## the reaction MoO2I* → MoO2* + I* on Si-terminated Mo5Si3(110)
harmonic transition-state theory on r²SCAN+rVV10//rev-vdW-DF2 results
remark: the same calculation in rev-vdW-DF2 missed its lab check on barriers; an earlier saddle may be higher; no saddle, and the path may rise further
log10 of the forward rate constant in s⁻¹ (200 °C): 9.1
log10 of the forward rate constant in s⁻¹ (300 °C): 9.8
log10 of the forward rate constant in s⁻¹ (400 °C): 10.3
log10 of the backward rate constant in s⁻¹ (300 °C, per site at unit coverages): 10.3

## reaction Si2H6* → 2 SiH3* on Si-terminated PtSi(011) (axes b < a < c) precovered with 3.8 CH3 per nm², supercell area of 1.58 nm²
harmonic transition-state theory on RPBE//rev-vdW-DF2 results
remark: the reactant is unbound in this method, so this means little
log10 of the forward rate constant in s⁻¹ (200 °C): 2.5
log10 of the forward rate constant in s⁻¹ (300 °C): 4.1
log10 of the forward rate constant in s⁻¹ (400 °C): 5.3

## reaction Ru(C2H5)Cp(CO)2* + O* → Ru(CH3CH)Cp(CO)2* + OH* on Ru(10-11)
harmonic transition-state theory on rev-vdW-DF2 results
remark: this method missed its lab check on barriers; the barrier may be far too high, as the path may not begin at the reactant's lowest pose
log10 of the forward rate constant in s⁻¹ (200 °C, per site at unit coverages): -4.5
log10 of the forward rate constant in s⁻¹ (300 °C, per site at unit coverages): -1.4
log10 of the forward rate constant in s⁻¹ (400 °C, per site at unit coverages): 0.8

## cleavage of hydrogen from surface-bound CH3C, with CH2C and H both staying adsorbed, on NiAl(100) terminated by aluminum
harmonic transition-state theory on rev-vdW-DF2 results
remark: this method missed its lab check on barriers
log10 of the forward rate constant in s⁻¹ (200 °C): -0.2
log10 of the forward rate constant in s⁻¹ (300 °C): 2.0
log10 of the forward rate constant in s⁻¹ (400 °C): 3.5
log10 of the backward rate constant in s⁻¹ (300 °C, per site at unit coverages): 1.9

## decomposition of surface-bound CH3OH to surface-bound CH3O and H on Mo(321) with 10.8 coadsorbed F atoms per nm², supercell area of 1.11 nm²
harmonic transition-state theory on RPBE//rev-vdW-DF2 results
remark: the reactant is unbound in this method, so this means little
log10 of the forward rate constant in s⁻¹ (200 °C): 7.1
log10 of the forward rate constant in s⁻¹ (300 °C): 8.3
log10 of the forward rate constant in s⁻¹ (400 °C): 9.1

## reaction NiCp(NO)* → Ni(NO)* + (Cp)* on Ni-terminated δ-Ni2Si(100) (axes b < a < c) precovered with 5.7 CH3 per nm², supercell area of 1.05 nm²
harmonic transition-state theory on r²SCAN+rVV10//rev-vdW-DF2 results
remark: the same calculation in rev-vdW-DF2 missed its lab check on clean surfaces' barriers; the layer rearranges into a higher form than its reference, and a lower one may exist; may be too fast, as any rise to the separated fragments isn't counted
log10 of the forward rate constant in s⁻¹ (200 °C): -3.5
log10 of the forward rate constant in s⁻¹ (300 °C): -0.5
log10 of the forward rate constant in s⁻¹ (400 °C): 1.7
log10 of the reaction probability per collision from the gas (300 °C, if the layer doesn't block it): -3.2

## the reaction SiBrCH3* → CH3* + SiBr* on Si/Ti-terminated C54-TiSi2(131) (axes a < b < c)
harmonic transition-state theory on RPBE//rev-vdW-DF2 results
remark: the saddle has no imaginary mode on a rigid slab; the barrier may be too low, as DFT didn't follow the whole path
log10 of the forward rate constant in s⁻¹ (200 °C): 0.5
log10 of the forward rate constant in s⁻¹ (300 °C): 2.6
log10 of the forward rate constant in s⁻¹ (400 °C): 4.1
log10 of the backward rate constant in s⁻¹ (300 °C, per site at unit coverages): 8.9

## surface reaction cyclo[C(O)CCHCH2CHCCH2CH2](a) → CCHCH2CHCCH2CH2CO(a) on the Pt(111) facet
harmonic transition-state theory on optB88-vdW//rev-vdW-DF2 results
remark: the same calculation in rev-vdW-DF2 missed its lab check on barriers
log10 of the forward rate constant in s⁻¹ (200 °C): 2.6
log10 of the forward rate constant in s⁻¹ (300 °C): 4.5
log10 of the forward rate constant in s⁻¹ (400 °C): 5.8
log10 of the backward rate constant in s⁻¹ (300 °C): -2.5

## reaction Al(CH3)3Cl* → Al(CH3)2Cl* + CH3* on Al/Cu-terminated θ-CuAl2(101)
harmonic transition-state theory on optB88-vdW//rev-vdW-DF2 results
remark: the same calculation in rev-vdW-DF2 missed its lab check on barriers
log10 of the forward rate constant in s⁻¹ (200 °C): 10.8
log10 of the forward rate constant in s⁻¹ (300 °C): 11.2
log10 of the forward rate constant in s⁻¹ (400 °C): 11.5
log10 of the backward rate constant in s⁻¹ (300 °C, per site at unit coverages): 5.2

## dissociation of adsorbed SiH2Cl2 into adsorbed SiH2Cl and Cl on the I-covered, Si-terminated TaSi2(10-12) surface (6.5 I nm⁻²), supercell area of 1.53 nm²
harmonic transition-state theory on RPBE//rev-vdW-DF2 results
remark: the surface itself rearranges; an adsorbed state may be short-lived; it may split as it lands; the layer rearranges into a higher form than its reference, and a lower one may exist; the search may have missed a lower arrangement of the layer; the reactant is unbound in this method, so this means little
log10 of the forward rate constant in s⁻¹ (200 °C): -21.3
log10 of the forward rate constant in s⁻¹ (300 °C): -15.6
log10 of the forward rate constant in s⁻¹ (400 °C): -11.6

## reaction MoH2Cp2* → MoH2(Cp)* + (Cp)* on Si-terminated tetragonal MoSi2(112) precovered with 6.1 Cl per nm², supercell area of 1.65 nm²
harmonic transition-state theory on r²SCAN+rVV10//rev-vdW-DF2 results
remark: the same calculation in rev-vdW-DF2 missed its lab check on clean surfaces' barriers; the surface itself rearranges; includes a transfer of charge that depends on the cell, and is probably overstated; the layer rearranges into a higher form than its reference, and a lower one may exist; the search may have missed a lower arrangement of the layer; may include a further rebuilding of the surface; DFT didn't follow the whole path; may be too fast, as any rise to the separated fragments isn't counted
log10 of the forward rate constant in s⁻¹ (200 °C): -16.3
log10 of the forward rate constant in s⁻¹ (300 °C): -11.2
log10 of the forward rate constant in s⁻¹ (400 °C): -7.7

## SiCl4* → SiCl3* + Cl* step on Si-terminated CoSi2(111) at a PF3 precoverage of 1.8 nm⁻², supercell area of 1.12 nm²
harmonic transition-state theory on r²SCAN+rVV10//rev-vdW-DF2 results
remark: the same calculation in rev-vdW-DF2 missed its lab check on clean surfaces' barriers; may be too fast, as any rise to the separated fragments isn't counted
log10 of the forward rate constant in s⁻¹ (200 °C): -1.9
log10 of the forward rate constant in s⁻¹ (300 °C): 0.6
log10 of the forward rate constant in s⁻¹ (400 °C): 2.4
log10 of the reaction probability per collision from the gas (300 °C, if the layer doesn't block it): -11.0

## reaction Rh(C2H4)2(Cp)* → Rh(C2H4)2* + (Cp)* on Rh(211) precovered with 11.2 H per nm², supercell area of 1.78 nm²
harmonic transition-state theory on RPBE//rev-vdW-DF2 results
remark: an adsorbate's ring lies on the surface, and has nearly left its metal; an adsorbed state may be short-lived; no saddle, as the path falls straight to the products; may be too fast, as any rise to the separated fragments isn't counted; the reactant is unbound in this method, so this means little
log10 of the forward rate constant in s⁻¹ (200 °C): 10.8
log10 of the forward rate constant in s⁻¹ (300 °C): 11.3
log10 of the forward rate constant in s⁻¹ (400 °C): 11.6

## reaction Hf(CH3O)(MeCp)2(CH3)(NH2)* → Hf(CH3O)(MeCp)2(CH3)* + NH2* on Hf/N-terminated HfN(100)
harmonic transition-state theory on rev-vdW-DF2 results
remark: this method missed its lab check on barriers
log10 of the forward rate constant in s⁻¹ (200 °C): 0.6
log10 of the forward rate constant in s⁻¹ (300 °C): 2.7
log10 of the forward rate constant in s⁻¹ (400 °C): 4.1
log10 of the backward rate constant in s⁻¹ (300 °C, per site at unit coverages): -1.2

## surface reaction Al(CH3)F2* → Al(CH3)F* + F* on aluminum-terminated D023-ZrAl3(110)
harmonic transition-state theory on r²SCAN+rVV10//rev-vdW-DF2 results
remark: the same calculation in rev-vdW-DF2 missed its lab check on barriers
log10 of the forward rate constant in s⁻¹ (200 °C): 7.6
log10 of the forward rate constant in s⁻¹ (300 °C): 8.7
log10 of the forward rate constant in s⁻¹ (400 °C): 9.4
log10 of the backward rate constant in s⁻¹ (300 °C, per site at unit coverages): 10.5
log10 of the reaction probability per collision from the gas (300 °C): 0.0

## the reaction ScCp2Cl* → Sc(cyclo[CCHCHCHCH])CpCl* + H* on Al/Sc-terminated Al3Sc(111) precovered with 6.9 CH3 per nm², 2.03 nm² cell
harmonic transition-state theory on optB88-vdW//rev-vdW-DF2 results
remark: the same calculation in rev-vdW-DF2 missed its lab check on clean surfaces' barriers; the barrier may be far too high, as the path may not begin at the reactant's lowest pose; the surface itself rearranges; the layer rearranges into a higher form than its reference, and a lower one may exist; may be too fast, as any rise to the separated fragments isn't counted
log10 of the forward rate constant in s⁻¹ (200 °C): -5.1
log10 of the forward rate constant in s⁻¹ (300 °C): -2.0
log10 of the forward rate constant in s⁻¹ (400 °C): 0.2
log10 of the reaction probability per collision from the gas (300 °C, if the layer doesn't block it): -11.6